Computed values

Compound, Space group, Case, Theory, Remark, Result
"(100) surface of silicon, initially bare with p(2×2) buckled dimers, after addition of 13.5 fluorine atoms per square nanometer", -, "one impact of a neutral 5 eV Cl atom, incident along the normal, aimed at a point 0.1 Å from the highest Si atom, on a line that passes 1.30 Å from F 0.8 Å above the top and 1.50 Å from F 0.6 Å above the top, slab at 0 K, at the moment of the greatest force on the projectile", RPBE on r2SCAN geometries, "not checked against measurements; one trajectory, not a mean", potential energy (relative to the slab at rest and the projectile far away) 1.90 eV
bixbyite indium(III) oxide, -, "oxygen–hafnium complex (O_i–Hf_In), charge 0, spin 1/2, on the In site with 6 O at a mean 2.19 Å, about C1 symmetry, nucleus: Hf with 7 O at 2.01 to 2.21 Å, part of the defect, 2.01 Å from the atom with the most spin", PBEsol on HSE06 geometries, this charge is never the stable one; the isotropic part lacks core polarization, isotropic ¹⁷⁷Hf hyperfine coupling a -17.6 MHz; axial ¹⁷⁷Hf hyperfine coupling b (A∥ = a + 2b) -0.58 MHz
amorphous In-Zn mixed oxide with a molar In-to-Zn ratio of 2:1, -, "In atom (bonded to 6 O at 2.13 to 2.41 Å), defect-free, quenched sample 7", HSE06 on r2SCAN geometries, "such values missed their lab check, which had only other elements; a learned potential made the glass", quadrupole coupling C_Q of ¹¹⁵In 143 MHz
SnS-structured monolayer PbGeSSe with Ge and S uppermost and Pb and Se lowermost, -, relaxed from a polar start, DFT (LDA), not checked against measurements, valence band maximum relative to the vacuum above -5.284 eV; conduction band minimum relative to the vacuum above -4.331 eV
Zn-doped rock-salt MgO (1 Zn replacing Mg in 16 formula units), -, "stress-free, space group Im-3m, pseudocubic axes a ≤ b ≤ c", DFT-PBEsol, the same calculation in r2SCAN+rVV10 missed its lab check, soft-mode frequency along a 380 cm-1; soft-mode frequency along b 380 cm-1; soft-mode frequency along c 380 cm-1; soft-mode share of the ionic permittivity along a 0.41; soft-mode share of the ionic permittivity along b 0.41; soft-mode share of the ionic permittivity along c 0.41
the product complex of the gas-phase ligand exchange Ga(CH3)F2 + Al(CH3)3 → Ga(CH3)2F + Al(CH3)2F, -, singlet, ωB97M-V//ωB97X-D3(BJ), not checked against measurements, enthalpy at 298 K relative to the separated reactants -280.8 kJ/mol
"aqueous conversion of [Ta(C9H6NO)(OH)4] (distorted octahedral, singlet, ligand bound by 1 phenolic O and 1 ring N) to [Ta(C9H7NO)(OH)5] (octahedral, singlet, ligand bound by 1 phenolic O, protonated at ring N)", -, "balanced by liquid water; ligand, in any protonation state: 8-hydroxyquinolinate", PBE0-D3(BJ)/SMD//B3LYP-D4 with no outer waters, not checked against measurements, standard Gibbs energy change at 25 °C 27.0 kJ/mol
gaseous Y(vinyl)3, -, name: trivinylyttrium, binary-encounter-Bethe (BEB) theory on Hartree-Fock orbitals with an ωB97M-V threshold, not checked against measurements, "electron-impact ionization rate coefficient (Maxwellian electrons, kT = 2 eV) 8e-16 m³/s; electron-impact ionization rate coefficient (Maxwellian electrons, kT = 3 eV) 5.6e-15 m³/s; electron-impact ionization rate coefficient (Maxwellian electrons, kT = 5 eV) 3.2e-14 m³/s; electron-impact ionization rate coefficient (Maxwellian electrons, kT = 10 eV) 1.5e-13 m³/s"
oxygen vacancy near the a-SiO2/β-Ga2O3(-201) interface, -, "5.1 Å into the amorphous SiO2 from interface 1, total charge 0, reaction: Si-Si + a free H atom → Si• + H-Si, or a bridge of H", DFT-r2SCAN, one path at one site in one model; not checked against measurements, reverse barrier 1.30 eV
Ir3 Li1, Imm2, "(110) top surface, current along [001], single crystal with fully diffuse surfaces", r2SCAN + a Boltzmann size-effect model, not checked against measurements; its bulk resistivity comes from a calculation that missed its lab check, square-wire resistivity at 295 K (5 nm wide) 33.6 μΩ cm; square-wire resistivity at 295 K (10 nm wide) 25.0 μΩ cm; square-wire resistivity at 295 K (20 nm wide) 21.0 μΩ cm
adsorbate-free rutile-type SnO2(110), -, "reaction Sn* + 2 In(CH3)3(g) → [2 In in Sn's place, with 2 CH3 adsorbed]* + Sn(CH3)4(g) at a top Sn atom (originally bonded to 5 O), 1.29 nm² cell", HSE06-D3(BJ)//r2SCAN+rVV10, not checked against measurements; a state may be metastable; sensitive to the slab's thickness, reaction energy of the conversion -4.39 eV
"amorphous SiO2 (OSiMe3: 2.1 nm⁻², OH: 2.1 nm⁻²)", -, "C atom (in C4H8O; bonded to 3 H and C) of reacted butanal (turned into C5H11O (with CH3 from the slab, on Si)), coverage 0.69 per nm²", PBEsol ΔSCF on r2SCAN+rVV10 geometries, "its lab check passed, but had no case like this; one small patch, and a learned potential made the glass; the surface is metastable, as it has a lower form; other products may be lower", "core-level C 1s binding energy (from the vacuum level of the adsorbate-free surface, calibrated to one measured line) 289.47 eV"
zinc-blende ZnS, F-43m, "vacancy–nitrogen complex (VS–NS), in the lowest form on its migration path", DFT-r2SCAN, not checked against measurements, "lowest principal value of the elastic dipole (positive if it expands the crystal) (charge +1, Fermi level at the valence band top) -1.6 eV; middle principal value of the elastic dipole (positive if it expands the crystal) (charge +1, Fermi level at the valence band top) -1.6 eV; highest principal value of the elastic dipole (positive if it expands the crystal) (charge +1, Fermi level at the valence band top) 0.8 eV"
interstitial H in amorphous In-Hf-Zn oxide (In:Hf:Zn = 3:1:2), -, "18 sampled sites that can trap electrons, Fermi level at the conduction band minimum", HISS, a learned potential made the glass; not checked against measurements, share of sites whose stable charge is +1 72 %; share of sites whose stable charge is -1 28 %
gaseous IrO2F, -, name: fluorodioxoiridium, binary-encounter-Bethe (BEB) theory on G0W0 levels//ωB97X-D3(BJ), not checked against measurements, total electron-impact ionization cross section at 12 eV 0.0859 Å²; total electron-impact ionization cross section at 15 eV 0.595 Å²; total electron-impact ionization cross section at 20 eV 2.24 Å²; total electron-impact ionization cross section at 30 eV 5.02 Å²; total electron-impact ionization cross section at 50 eV 7.75 Å²; total electron-impact ionization cross section at 70 eV 8.71 Å²
Ti_Ni at the (110) twin boundary of MnP-type NiSi, -, one solute atom per 0.68 nm², DFT-r2SCAN, not checked against measurements; the fracture surfaces are metastable, Rice-Wang change in the work of separation per solute atom (negative if embrittling) (solute left where the cleavage finds it) -0.20 eV; change in the work of separation per area (solute left where the cleavage finds it) -0.05 J/m²
"cleavage of Si-O in Si(CH2NH2)(OH)2-OSiH3(aq) under acid hydrolysis by H3O⁺, cluster model of a low-k dielectric film or silane monolayer", -, "3 further explicit waters, etchant at 1 mol/L, associative path", LC-ωPBE-D3(BJ)/SMD//B3LYP-D4, "this method missed its lab check; in ωB97M-V/SMD it lies below a neighboring minimum, so is no barrier from that side", "Gibbs energy of the first transition state relative to the separated reactants (Si-O forms and 2 H transfers, 25 °C) 21.0 kJ/mol; Gibbs energy of the second transition state relative to the separated reactants (Si-O breaks and H transfer, 25 °C) 24.1 kJ/mol"
the gas-phase ligand exchange Al(C2H5)2Cl + Zn(C2H5)2 → Al(C2H5)3 + Zn(C2H5)Cl, -, -, PBE0-D3(BJ)//ωB97X-D3(BJ), not checked against measurements; the saddle lies below the separated products, "activation enthalpy at 298 K (from separated reactants, singlet path) -13.8 kJ/mol"
gas-phase dissociation NbCl4(NEtMe)⁻ → NbCl3(NEtMe)⁻ + Cl, -, -, ωB97M-V//ωB97X-D3(BJ), not checked against measurements, dissociation energy at 0 K 3.95 eV
1T-HfS2, P-3m1, Na on Hf's site, r2SCAN+rVV10, -, Bader charge of the Na atom (defect charge +1) 0.87 e; Bader charge of the Na atom (defect charge -3) 0.83 e
gaseous PhPO3H2, -, name: phenylphosphonic acid, binary-encounter-Bethe (BEB) theory on G0W0 levels//ωB97X-D3(BJ), not checked against measurements, "electron-impact ionization rate coefficient (Maxwellian electrons, kT = 2 eV) 4.7e-16 m³/s; electron-impact ionization rate coefficient (Maxwellian electrons, kT = 3 eV) 3.9e-15 m³/s; electron-impact ionization rate coefficient (Maxwellian electrons, kT = 5 eV) 2.6e-14 m³/s; electron-impact ionization rate coefficient (Maxwellian electrons, kT = 10 eV) 1.4e-13 m³/s"
solution-phase equilibrium [Cd(C2H5O7P2)(H2O)4]⁻ ⇄ [Cd(C2H4O7P2)(H2O)4]²⁻ + H⁺ (solvent: water), -, "ligand, in any protonation state: 1-hydroxyethane-1,1-diphosphonate", LC-ωPBE-D3(BJ)/SMD//B3LYP-D4 with no outer waters and a literature proton hydration energy, the same calculation in ωB97M-V/SMD missed its lab check; the method's mean absolute error on like measurements is 4.1 log units, pKa at 25 °C 12.7
hydroxylated hexagonal La2O3(0001) (10.0 OH/nm²), -, "Al atom (in C2H6AlO; bonded to O and C, and to 2 O of the surface) of the adsorbed product of the step O-AlEt2* + H2O → O-AlEt(OH)* + C2H6 (earlier: AlEt3 monomer binds at O-H and loses Et as C2H6), coverage 0.83 per nm²", r2SCAN ΔSCF on r2SCAN+rVV10 geometries, "not checked against measurements; one of several forms of this termination; the surface is metastable, as it has a lower form; the product may have lower forms; a little less sure, as it converged slowly", core-level Al 2p3/2 binding-energy shift (relative to Al bonded to 3 C in gaseous AlEt3) -1.97 eV; final-state (screening) part of the Al 2p3/2 shift (relative to Al bonded to 3 C in gaseous AlEt3) -0.92 eV
rhombohedral LAO, R-3c, "scandium incorporated on the aluminum sublattice (ScAl), net spin 1 μB at charge +1 and 0 μB at charge 0", HISS, "from an extrapolated curve; such barriers missed their lab check, and real ones can be far lower", classical capture barrier from the configuration-coordinate curves (hole capture at charge 0) 0.12 eV; Marcus capture barrier (hole capture at charge 0) 0.14 eV
bare W(100), -, "one impact of a neutral 25 eV He atom, incident along the normal, on a line that passes 0.55 Å from W at the top and 1.49 Å from W 1.5 Å below the top, slab at 0 K", PBEsol molecular dynamics, "not checked against measurements; the slab relaxed to another structure in this functional; one trajectory, not a mean", kinetic energy of the reflected He 22.15 eV; share of its energy that the reflected He keeps 88.6 %
shorted capacitor of wurtzite Al0.67Sc0.33N (0001) on Pt(111) and under Nb-ended NbN(111), -, "8 cation planes thick, ordered alloy with zigzag chains of the rarer cation, fcc Pt and rock-salt NbN strained to fit the film, abrupt single-domain model, polarized toward the top interface", r2SCAN+rVV10, "the same calculation in HSE06 missed its lab check; the top electrode is strained by up to 5.0%; a band edge is near the Fermi level in r2SCAN+rVV10, so carriers may spill into the film", electron barrier (interface that the polarization points away from) 1.60 eV; electron barrier (interface that the polarization points toward) 0.24 eV; hole barrier (interface that the polarization points away from) 1.31 eV; hole barrier (interface that the polarization points toward) 2.67 eV
"Si(CH3)(OH)2–OSiH3 + H3PO4 (aqueous Si–O cleavage, low-k organosilicate cluster model)", -, "2 further explicit waters, etchant at 1 mol/L, associative path", LC-ωPBE-D3(BJ)/SMD//B3LYP-D4, this method missed its lab check, "Gibbs energy of the reactant complex relative to the separated reactants (25 °C) 12.6 kJ/mol; Gibbs energy of the first transition state relative to the separated reactants (Si-O forms, 25 °C) 63.9 kJ/mol; Gibbs energy of the intermediate relative to the separated reactants (adduct, 25 °C) 54.8 kJ/mol; Gibbs energy of the second transition state relative to the separated reactants (Si-O breaks and 3 H transfers, 25 °C) 74.2 kJ/mol; Gibbs energy of the product complex relative to the separated reactants (25 °C) 19.5 kJ/mol"
the gas-phase protolysis SiH(N(CH3)2)3 + CH3SH → Si(N(CH3)2)3(SCH3) + H2, -, -, transition-state theory with Eckart tunneling on ωB97M-V//ωB97X-D3(BJ), this method missed its lab check on rates, "log10 of the reaction probability per collision (100 °C, high-pressure limit) -30.7; log10 of the reaction probability per collision (200 °C, high-pressure limit) -25.5; log10 of the reaction probability per collision (300 °C, high-pressure limit) -22.1; log10 of the reaction probability per collision (400 °C, high-pressure limit) -19.6"
transition state for the gas-phase abstraction reaction RuCl4 + CH3 → RuCl3 + CH3Cl, -, doublet path, ωB97X-D3(BJ), -, magnitude of the imaginary frequency 228 cm-1; Ru-C distance (additional bond between the two reactants) 2.02 Å; Ru-C Mayer bond order (additional bond between the two reactants) 0.75; Ru-H distance (additional bond between the two reactants) 1.87 Å; Ru-H Mayer bond order (additional bond between the two reactants) 0.23; total Hirshfeld charge on the first reactant's atoms -0.16 e
amorphous Ga-Zn oxide (Ga:Zn = 1:2), -, "Ga atom (bonded to 4 O at 1.80 to 1.90 Å) (the lower in coupling of 2 such), defect-free, quenched sample 5", DFT-r2SCAN, such values missed their lab check; a learned potential made the glass, quadrupole coupling C_Q of ⁷¹Ga -19.9 MHz; field-gradient asymmetry η 0.78
GaAl₇N₈, Cm, "Bi incorporated on the Al sublattice, ordered alloy, Wyckoff position 4b, coordinated by 4 N at an average distance of 1.89 Å", DFT-HSE06, -, emission width at 300 K (electron capture at charge +1) 0.58 eV
AlN (aluminum nitride), P63mc, "cleavage fracture along a (10-10) sheet of Fe_i defects, wurtzite structure, 1.62 Fe per nm² or 1 per 4 primitive cells of the plane, neutral cell, cut between atomic planes 1.79 Å apart, with Al and N outermost on both sides", PBEsol on rescaled r2SCAN geometries, not checked against measurements, "change in the rigid work of separation per Fe atom (from the pure crystal's) -2.36 eV; peak traction (in rigid separation, estimated at r2SCAN's peak opening) 35.9 GPa; relative change in the peak traction (from the pure crystal's, estimated at r2SCAN's peak opening) -14.7 %"